Simulation summary

Formula	System	Functional	Remark	Al 2p3/2 BE shift from the substrate signal [eV]
clean amorphous Al2O3 surface	surface Al atom (bonded to 3 O, and to Cl of the adsorbate; 0.2 Å below the adsorbate-free surface's top heavy atom) beside reacted TiCl4 (split into Cl3Ti (on Al and O) and Cl (on Al)), surface coverage 0.90 nm⁻²	PBEsol ΔSCF on r2SCAN+rVV10 geometries	its lab check passed, but had no case like this; one small patch, and a learned potential made the glass; other products may be lower	0.43